| compound | case | method | remark | result |
|---|---|---|---|---|
| diamond-cubic Ge | F in an interstitial position next to O in an interstitial position, at the measured lattice, charge +1, atom: Ge with 1 O at 1.78 Å, 1 F at 1.88 Å and 2 Ge at 2.41 Å, 1.8 Å from the defect | r2SCAN meta-GGA | - | ground-state Bader charge of Ge 0.95 e; Δq_Bader(Ge) relative to the pristine bulk 0.95 e |
| rutile GeO2 | Al replacing Ge next to a vacancy on the O sublattice, q = +1 | r2SCAN meta-GGA | - | Bader charge on a single Ge atom at 3.0 Å from the defect centre 2.50 e; average partial charge from Bader analysis of 2 oxygen atoms 3.5 Å away from the defect center -1.27 e; Bader charge on a single Ge atom at 3.6 Å from the defect centre 2.59 e; Bader charge on a single O atom at 3.7 Å from the defect centre -1.27 e; Bader charge on a single O atom at 4.2 Å from the defect centre -1.30 e; Bader charge on a single O atom at 4.7 Å from the defect centre -1.31 e |
| zinc-blende SiGe | Y replacing Si, an ordered alloy, charge -1, atom: Ge with 3 Si at 2.38 to 2.39 Å and 1 Y at 2.79 Å, 2.8 Å from the defect | r2SCAN meta-GGA | leaves out electrons in basins with no nucleus | ground-state Bader charge of Ge -0.59 e; Δq_Bader(Ge) relative to the pristine bulk -0.24 e |